Calculations on a neutral Ga vacancy (V$_{\mathrm{Ga}}$) in θ-CuGa$_2$ (24-atom cell, Cu-rich) with DFT (r2SCAN) yield a defect formation enthalpy ΔH$_f$ of 0.97 eV.
With PET-OMat-S (machine-learned potential), we obtain for a neutral Sb vacancy (V$_{\mathrm{Sb}}$) (next to 4 Ga) in Ga$_2$AlPSb$_2$ [P3m1] (24-atom cell, from the pure elements) a defect formation enthalpy ΔH$_f$ of 2.37 eV.
Calculations on a neutral Ge vacancy (V$_{\mathrm{Ge}}$) in ordered Ge$_{0.125}$Si$_{0.875}$ [Pm] (32-atom cell, Ge-rich) with DFT (r2SCAN) yield a defect formation enthalpy ΔH$_f$ of 3.84 eV.
With r2SCAN+rVV10, we obtain for a neutral interstitial Li atom (Li$_{\mathrm{i}}$) in Al$_6$N$_5$P [P3m1] (36-atom cell, from the pure elements) (remark: doubtful: it includes the strain energy of another functional's geometry) a defect formation enthalpy ΔH$_f$ of 1.61 eV.
Calculations on a neutral Ga vacancy (V$_{\mathrm{Ga}}$) (8-fold site) in Ti$_5$Ga$_4$ [P6$_3$/mcm] (36-atom cell, Ga-rich) with DFT-PBEsol yield a defect formation enthalpy ΔH$_f$ of 1.22 eV.
Calculations on neutral Nb on the Mo site (Nb$_{\mathrm{Mo}}$) in NbMo [Cmmm] (under -1.5% of biaxial strain in the (100) plane, 32-atom cell, Nb-rich) with DFT-PBE (remark: doubtful: it includes the strain energy of another functional's geometry) yield a defect formation enthalpy ΔH$_f$ of 0.19 eV.
Calculations on the neutral V(S) defect in rhombohedral Au1 Cr1 S2 [R-3m, No. 166] (32 atoms per supercell, pure elements as reference) with DFT (r2SCAN) (remark: doubtful: it includes the strain energy of another functional's geometry) yield a defect formation enthalpy ΔH$_f$ of 2.36 eV.
With DFT-PBEsol, we obtain for a neutral Si vacancy (site 1 of 2) in HfZrSi2O8 [I-4m2] (36-atom cell, from the pure elements) a defect formation enthalpy ΔH$_f$ of 15.32 eV.
With SevenNet-l3i5 (machine-learned potential), we obtain for a neutral O vacancy (next to 2 Ge and 1 Ti) in TiGeO4 [Cmmm] (24-atom cell, from the pure elements) a defect formation enthalpy ΔH$_f$ of 4.03 eV.
Calculations on a neutral W vacancy (V$_{\mathrm{W}}$) (site 1 of 3) in ordered W$_{0.75}$Mo$_{0.25}$Ge$_{0.25}$Si$_{1.75}$ [Cm] (36-atom cell, from the pure elements) with MACE-MPA-0 (machine-learned potential) yield a defect formation enthalpy ΔH$_f$ of 2.61 eV.
With PET-OMat-S (machine-learned potential), we obtain for a neutral P vacancy (V$_{\mathrm{P}}$) in NiAsP [Pca2$_1$] (24-atom cell, from the pure elements) a defect formation enthalpy ΔH$_f$ of 1.90 eV.
With DFT-PBEsol, we obtain for a neutral O vacancy (V$_{\mathrm{O}}$) (3-fold site) in ordered Zr$_{0.75}$Ti$_{0.25}$O$_2$ [I-42m] (24-atom cell, from the pure elements) a defect formation enthalpy ΔH$_f$ of 5.80 eV.
Calculations on a neutral Si vacancy (V$_{\mathrm{Si}}$) (site 5 of 7) in Si$_7$CGe$_6$ [P1] (28-atom cell, from the pure elements) with DFT (LDA) yield a defect formation enthalpy ΔH$_f$ of 2.56 eV.
With DFT-PBEsol, we obtain for neutral As on the B site (As$_{\mathrm{B}}$) (site 9 of 9) in B$_{12}$P$_6$As$_3$BiSb$_2$ [Pm] (24-atom cell, from the pure elements) (remark: doubtful: the cell, or its vacuum, may be too small for this result) a defect formation enthalpy ΔH$_f$ of 2.88 eV.
Calculations on neutral Cr on the vanadium site (Cr$_{\mathrm{V}}$) in CrVS$_4$ [P-6m2] (24-atom cell, from the pure elements) with r2SCAN+rVV10 (remark: doubtful: it includes the strain energy of another functional's geometry) yield a defect formation enthalpy ΔH$_f$ of 1.05 eV.
Calculations on neutral Mo on the W site (Mo$_{\mathrm{W}}$) (site 3 of 3) in ordered W$_{0.75}$Mo$_{0.25}$O$_3$ [P4] (32-atom cell, from the pure elements) with DFT (r2SCAN) (remark: doubtful: it includes the strain energy of another functional's geometry) yield a defect formation enthalpy ΔH$_f$ of 0.86 eV.
Calculations on neutral Sc on the Al site (Sc$_{\mathrm{Al}}$) in ordered Sc$_{0.75}$Al$_{0.25}$N [C2/m] (32-atom cell, from the pure elements) with AM05 (remark: doubtful: it includes the strain energy of another functional's geometry) yield a defect formation enthalpy ΔH$_f$ of -1.74 eV.
Calculations on a neutral S vacancy in CdZnSSe [Pmm2] (under +0.75% of biaxial strain in the (100) plane ({100} on the underlying tetragonal axes), 32-atom cell, from the pure elements) with PET-OMAD-S (machine-learned potential) yield a defect formation enthalpy ΔH$_f$ of 2.88 eV.
With DFT-PBE, we obtain for the neutral In self-interstitial (In$_{\mathrm{i}}$) in InN [I4/mmm] (under -0.75% of biaxial strain in the (001) plane, 32-atom cell, In-rich) (remark: doubtful) a defect formation enthalpy ΔH$_f$ of 7.96 eV.
With DFT (LDA), we obtain for a neutral interstitial H atom (H$_{\mathrm{i}}$) in Si [I4$_1$/amd] (under +1% of biaxial strain in the (001) plane, 32-atom cell, from the pure elements) (remark: doubtful: it includes the strain energy of another functional's geometry) a defect formation enthalpy ΔH$_f$ of 1.07 eV.
With DFT-PBEsol, we obtain for a neutral As vacancy (V$_{\mathrm{As}}$) in ordered InP$_{0.75}$As$_{0.25}$ [Amm2] (32-atom cell, from the pure elements) a defect formation enthalpy ΔH$_f$ of 2.39 eV.
Calculations on a neutral interstitial H atom (H$_{\mathrm{i}}$) in ordered W$_{0.25}$Mo$_{0.75}$N [P-6m2] (32-atom cell, from the pure elements) with DFT-PBE yield a defect formation enthalpy ΔH$_f$ of 1.71 eV.
With PET-OMat-S (machine-learned potential), we obtain for neutral Li on the Mg site (Li$_{\mathrm{Mg}}$) in LiMgH$_3$ [R3c] (70-atom cell, from the pure elements) a defect formation enthalpy ΔH$_f$ of 0.56 eV.
Calculations on a neutral Ge vacancy (V$_{\mathrm{Ge}}$) (site 8 of 8) in Ge$_2$Si [P3m1] (36-atom cell, Si-rich) with DFT-PBE yield a defect formation enthalpy ΔH$_f$ of 2.13 eV.